First-principles data

Q: What does r²SCAN+rVV10 give for AgBa2 (Pnma)?
A: The average volume of barium atoms by Bader partitioning is 48.7 Å^3 and the average volume of silver atoms by Bader partitioning is 38.3 Å^3.

Task: estimate the r²SCAN result for RuNi4Fe (P-1).
Answer: magnetic moment at the Fe site 3.15 μB and magnetic moment at the Ru site 0.47 μB

Q: What does r²SCAN give for CsRuP2O8 (P-3)?
A: The maximum integrated spin magnetization within an atomic sphere is 1.49 μB.

Task: estimate the r²SCAN result for Rh2LaAsP (P4/nmm) (remark: metallic, and in good metals electrons carry most of the heat).
Answer: bulk modulus divided by modulus of rigidity 2.17, longitudinal acoustic velocity 5.38 km s⁻¹, transverse acoustic velocity 2.87 km s⁻¹, mean sound velocity v_m 3.21 km s⁻¹, θ_D 366 K and minimum lattice thermal conductivity κ_min 0.91 W/m·K

Task: estimate the r²SCAN+U shifted to the HSE06 gap result for Ni2Li4OF7 (Cm).
Answer: zero-frequency electronic refractive index 1.53, high-frequency dielectric constant 2.33, real part of the complex refractive index at 589 nm 1.56, Δn(λ → ∞) 0.111, birefringence value (Δn) at λ = 589 nm 0.151 and Abbe value 15

In the lab, MnTe2 (cubic, Pa-3) shows an ordered moment of 5 μB (for Mn, 4.2 K).
Task: estimate the r²SCAN+rVV10 result for manganese ditelluride (R-3m).
Answer: magnetic moment at the Mn site 3.62 μB and magnetic moment at the Te site -0.20 μB

Q: What does r²SCAN give for Sn2Ca5 (Cccm)?
A: The average volume of calcium atoms by Bader partitioning is 18.1 Å^3 and the average volume of tin atoms by Bader partitioning is 61.7 Å^3.

Q: What does r²SCAN+U+rVV10 give for NiBiRbCl6 (P312)?
A: The magnetization is 0.085 T.

Q: What does r²SCAN+rVV10 give for BeCsI3 (C2/m)?
A: The conduction-band effective mass is 1.20 m_0.

Task: estimate the r²SCAN result for Sn4RhCo (C2/c).
Answer: average Bader charge of Co -0.46 e, average Bader charge of Rh -0.86 e and average Bader charge of Sn 0.33 e

Task: estimate the r²SCAN result for GaAg5Ca6 (Cmmm).
Answer: imaginary part of the dielectric constant due to interband transitions at 3 eV 5.1 and imaginary part of the dielectric constant due to interband transitions at 5 eV 3.5

Q: What does r²SCAN+U give for Fr2NaPuCl6 (Fm-3m)?
A: The principal EFG component V_zz at the Cl site is 3.57 ×10²¹ V/m², the EFG asymmetry (Cl) is 0.03, the abs(C_Q) for Cl is 7.06 MHz and the position of the highest-frequency peak in the chlorine NQR spectrum is 3.53 MHz.

Task: estimate the r²SCAN result for Ni4Mg8La (I4/mmm).
Answer: lanthanum 5d occupation number per atom 3.1, barycentre of the filled part of the La 5d band referenced to the Fermi energy -1.67 eV, lanthanum 4f occupation number per atom 0.1, barycentre of the filled part of the La 4f band referenced to the Fermi energy -1.35 eV, nickel 3d occupation number per atom 9.1 and barycentre of the filled part of the Ni 3d band referenced to the Fermi energy -1.41 eV

Q: What does r²SCAN+rVV10 shifted to the HSE06 gap give for Al2NaKBr8 (R-3)?
A: The zero-frequency electronic refractive index is 1.74, the high-frequency dielectric constant is 3.04, the real part of the complex refractive index at 589 nm is 1.77, the Δn(λ → ∞) is 0.009, the birefringence value (Δn) at λ = 589 nm is 0.010 and the Abbe value is 37.

Q: What does r²SCAN+rVV10 shifted to the HSE06 gap give for C12H36Cl3CrO6S6 (R-3)?
A: The n_o(589 nm) is 1.68 and the real part of the refractive index for E ∥ c at 589 nm is 1.69.

Q: What does r²SCAN give for Zn2MgSr4 (R-3m)?
A: The real part of the dielectric constant at a wavelength of 633 nm is -3.8 and the imaginary relative permittivity (2nk) at 633 nm is 7.5.

Q: What does r²SCAN give for Sn2Ag4Sr (P42/mnm)?
A: The silver 4d occupation number per atom is 9.8, the barycentre of the filled part of the Ag 4d band referenced to the Fermi energy is -4.89 eV, the tin 5s occupation number per atom is 1.6, the barycentre of the filled part of the Sn 5s band referenced to the Fermi energy is -7.42 eV, the tin 5p occupation number per atom is 3.5 and the barycentre of the filled part of the Sn 5p band referenced to the Fermi energy is -2.28 eV.

Task: estimate the r²SCAN result for NpDyBa2O6 (C2/m).
Answer: mean atomic volume 16.4 Å^3/atom

Task: estimate the r²SCAN result for SrRu2Ga3 (Cmcm).
Answer: principal EFG component V_zz at the Sr site -6.30 ×10²¹ V/m², EFG asymmetry (Sr) 0.84, abs(C_Q) for Sr 46.5 MHz, position of the highest-frequency peak in the strontium NQR spectrum 7.28 MHz, principal EFG component V_zz at the Ru site -10.2 ×10²¹ V/m² and EFG asymmetry (Ru) 0.13

Task: estimate the r²SCAN result for V2NbRbO8 (Pnma).
Answer: b-axis hole effective mass 9.4 m_0, hole effective mass along a 10 m_0 and m_h* (∥ c) 15 m_0

Q: What does r²SCAN give for Na3SbO3 (I-43m)?
A: The average Bader charge of Na is 0.86 e, the average Bader charge of Sb is 1.68 e and the average Bader charge of O is -1.42 e.

Q: What does r²SCAN give for HgNa3K3F8 (R-3m)?
A: The electron DOS effective mass is 0.88 m_0, the CB effective density of states at 300 K is 2.1e+19 per cm³, the energy separation to the next conduction band is 3.58 eV, the effective hole mass is 14 m_0, the m_dh* is 25 m_0 and the valence-band effective DOS at 300 K is 3.1e+21 per cm³.

Task: estimate the r²SCAN shifted to the HSE06 gap result for hafnium pyroarsenate (C2/c).
Answer: zero-frequency electronic refractive index 1.75, high-frequency dielectric constant 3.07, real part of the complex refractive index at 589 nm 1.77, Δn(λ → ∞) 0.035, birefringence value (Δn) at λ = 589 nm 0.038 and Abbe value 51

Task: estimate the r²SCAN result for La2Zn4In3Al (P-4m2).
Answer: plasma frequency 4.52 eV, Fermi velocity v_F (rms) 7.56 ×10⁵ m/s, ρ_0 × λ 19.0 ×10⁻¹⁶ Ω m², minimum plasma frequency 3.88 eV, plasma frequency along the direction where it is highest 4.80 eV and resistivity–mean free path product along the best axis 17.4 ×10⁻¹⁶ Ω m²

Q: What does r²SCAN give for PaLi7Se6 (R3)?
A: The electron DOS effective mass is 37 m_0, the CB effective density of states at 300 K is 5.7e+21 per cm³, the energy separation to the next conduction band is 0.15 eV, the effective hole mass is 3.8 m_0, the m_dh* is 12 m_0 and the valence-band effective DOS at 300 K is 1e+21 per cm³.

Q: What does r²SCAN+rVV10 give for C4H8ClLiO2 (P212121)?
A: The hydrogen 1s occupation number per atom is 0.7, the occupied H 1s band center relative to the valence band maximum is -4.95 eV, the carbon 2p occupation number per atom is 2.7, the occupied C 2p band center relative to the valence band maximum is -5.12 eV, the oxygen 2p occupation number per atom is 4.5 and the occupied O 2p band center relative to the valence band maximum is -3.90 eV.

Task: estimate the r²SCAN+U shifted to the HSE06 gap result for VCr2MnO6 (P1).
Answer: computed excess of the optical onset over the energy gap 0.20 eV, direct-transition absorption onset at α = 10 × 10⁴ cm⁻¹ 2.07 eV, α at 589 nm (direct transitions only) 11 per μm and photovoltaic efficiency limit of a 0.5 μm film from direct optical transitions 21.0 %

Q: What does r²SCAN+SOC give for GaGeBr3 (Cmcm)?
A: The band gap E_g including spin-orbit coupling (r2SCAN) is 2.00 eV.

Task: estimate the r²SCAN result for InIrGe (Pnma).
Answer: average Bader charge of Ir -1.16 e, average Bader charge of In 0.76 e and average Bader charge of Ge 0.40 e

Task: estimate the r²SCAN result for Sr8PtAgAu2 (P2/m).
Answer: formation enthalpy -0.51 eV per atom

Q: What does r²SCAN give for In2Sr (Imma)?
A: The absorption cross section per particle volume (C_abs/V) for a small sphere immersed in water, 400 to 700 nm is 11 μm²/μm³ and the absorption cross section per particle volume (C_abs/V) for a small sphere immersed in water, 700 to 1350 nm is 4.0 μm²/μm³.

Task: estimate the r²SCAN result for NiPd3Zn (C2/m).
Answer: plasma frequency 4.99 eV, Fermi velocity v_F (rms) 5.00 ×10⁵ m/s, ρ_0 × λ 11.8 ×10⁻¹⁶ Ω m², minimum plasma frequency 4.49 eV, plasma frequency along the direction where it is highest 5.67 eV and resistivity–mean free path product along the best axis 8.55 ×10⁻¹⁶ Ω m²